First-principles data

According to DFT-r2SCAN, Co₄Fe₃Mn (Im-3m, No. 229) has a bulk modulus of 203 GPa.
At the DFT-r2SCAN level, In₂LiS₄ (Fd-3m, No. 227) shows a bulk modulus of 52 GPa.
At the r2SCAN+rVV10 level, PbSr₃Te₄ (Pm-3m, No. 221) shows a bulk modulus of 39 GPa.
According to DFT-r2SCAN, IrZnIn2 (P42/mnm) has a bulk modulus of 109 GPa.